1. ruthenium aluminide (RuAl) in Pm-3m, cubic, in shear on (123) along [11-1], other stresses relaxed: DFT (r2SCAN) (remark: run without spin, though a magnetic state lies lower at the highest stress) shear-induced dilatation at 1.4% shear strain 0.0 %, shear-induced dilatation at 3.5% shear strain 0.1 %, shear-induced dilatation at 7% shear strain 0.2 %, shear-induced dilatation at 10.5% shear strain 0.5 %, shear-induced dilatation at 14% shear strain 1.0 %, shear-induced dilatation at 17.5% shear strain 1.6 %
2. isolated neutral Cr–Pb diatomic system, lowest electronic state found, relative to the separate atoms: scalar-relativistic CCSD(T) (remark: not checked against measurements; lacks spin-orbit coupling, which matters here) interaction energy ΔE_int at 1 Å 191.2 eV, interaction energy ΔE_int at 1.1 Å 128.0 eV, interaction energy ΔE_int at 1.2 Å 86.33 eV, interaction energy ΔE_int at 1.3 Å 57.87 eV, interaction energy ΔE_int at 1.4 Å 38.22 eV, interaction energy ΔE_int at 1.5 Å 25.10 eV
3. gas-phase reaction Bi(OEt)3 + H2O → Bi(OH)(OEt)2 + EtOH: transition-state theory on r2SCAN-D4//PBE0-D3(BJ) (remark: not checked against measurements; the saddle lies below the separated products; the barrier from the reactants' complex may be much higher) log10 k_eff (s⁻¹) per molecule at 100 Pa co-reactant pressure and 200 °C 1.4, log10 k_eff (s⁻¹) per molecule at 100 Pa co-reactant pressure and 300 °C 1.5, log10 k_eff (s⁻¹) per molecule at 100 Pa co-reactant pressure and 400 °C 1.5
4. zirconium monocarbide (ZrC) in Fm-3m, cubic, Cu solute, rich limits set by the pure elements or spontaneous vacancies, ignoring other compounds: optB86b-vdW on r2SCAN geometries (remark: the same calculation in r2SCAN missed its lab check; this route is in doubt) equilibrium E_a for Zr-vacancy-assisted diffusion from the ground-state site, Zr-rich 13.09 eV, activation energy for Zr-vacancy-mediated diffusion at equilibrium under C-rich conditions, referenced to the most stable site 9.53 eV
5. the gas-phase dissociation SiH2Me → SiH2 + CH3: CCSD(T)//ωB97X-D3(BJ) (remark: not checked against measurements) energy required to break the bond at T = 0 K 2.72 eV
6. GaN:S (P6₃mc) with [S] = 6.1×10²⁰ cm⁻³ (1.39% of N sites), periodic array of neutral dopants, at the undoped r2SCAN lattice, no spin-orbit coupling: DFT (r2SCAN) (remark: not checked against measurements) dopant-induced VB edge shift (host-core reference) -0.023 eV, spectral weight retained by the valence band edge 99 %, S-projected weight of the valence-band edge 0.5 %, doping-induced conduction band edge shift (aligned at the host cores) -0.009 eV, spectral weight P_Km(k) of the conduction band edge state 99 %, S-projected weight of the conduction-band edge 0.5 %
7. interstitial Li atom in amorphous hydrogenated silicon carbonitride, a-SiCN:H, containing 21 at.% H, Fermi level at mid-gap: PBEsol on r2SCAN geometries (remark: not checked against measurements; the glass is a bond-switching model; no lower charge was tried; the guest binds to a flaw of the glass in some cells) ground-state charge state 1 e
8. aqueous oxidation of the Si-Si bond of SiH3-SiH3 (a cluster model of silicon) by H2O2 with HF, 3 further explicit waters, etchant at 1 mol/L, its parts already together, one-step oxidation: ωB97M-V/C-PCM//B3LYP-D4 (remark: this method missed its lab check) Gibbs energy of activation at 25 °C taken as the largest increase from the reactants or any preceding minimum 142.8 kJ/mol, log10(k_Eyring/s⁻¹) per bond at 25 °C with 1 mol/L pre-associated etchant -12.2